Computed values

PBEsol ΔSCF on r²SCAN geometries run on monoclinic hafnium oxide [P2₁/c], S–Lu defect pair (S_O–Lu_Hf), charge +3, on the O site with 3 Hf at 2.04 to 2.14 Å, atom: Lu with 6 O at 2.08 to 2.33 Å and 1 S at 2.79 Å, part of the defect (remark: such values missed their lab check, which had only other elements) finished: Lu 4d binding energy minus that of lutetium substituting for hafnium in charge state -1 = 1.42 eV